rhombohedral Mg₂RhAl₃ (space group R3̄m, rhombohedral)
functional: BEEF-vdW
average DOS within approximately ±0.4 eV of the Fermi level: 0.349 states/eV per atom

orthorhombic BaHg₂ (space group Imma, orthorhombic), neutral v_Ba defect, 24-atom host supercell
functional: HSE03
average DOS within approximately ±0.4 eV of the Fermi level: 0.709 states/eV per atom

orthorhombic Ni₆Cu₇Al (space group Amm2, orthorhombic), Au_Ni defect (site 6 of 6), x_Au = 8.33%
functional: BEEF-vdW
average DOS within approximately ±0.4 eV of the Fermi level: 0.863 states/eV per atom
total spin moment per cell: 0.003 μB
highest spin moment of any atom: 0.001 μB

monoclinic ordered Sn₀.₃₇₅Ge₀.₆₂₅ (space group Cm, monoclinic), Sb_Sn defect (site 3 of 3), 1/12 substitution
functional: HSE06
average DOS within approximately ±0.4 eV of the Fermi level: 0.145 states/eV per atom

tetragonal SrMg₂PtIn (space group I4mm, tetragonal), neutral Mg_Pt defect, 25-atom host supercell
functional: vdW-DF2
average DOS within approximately ±0.4 eV of the Fermi level: 0.557 states/eV per atom

Nb2AlC MAX phase (space group P63/mmc), Sn substituting for Al, 5.56% Sn
functional: HSE06
average DOS within approximately ±0.4 eV of the Fermi level: 0.289 states/eV per atom

tetragonal Sr₂Pt₄Ga₃Sn (space group P4̄m2, tetragonal), Ge_Sn defect, 1/4 substitution
functional: r2SCAN
average DOS within approximately ±0.4 eV of the Fermi level: 0.459 states/eV per atom

trigonal Mg₂HfPt₃ (space group P3̄m1, trigonal), neutral v_Mg defect (next to 3 Hf, 3 Mg and 8 Pt), 36-atom host supercell
functional: LDA
average DOS within approximately ±0.4 eV of the Fermi level: 0.470 states/eV per atom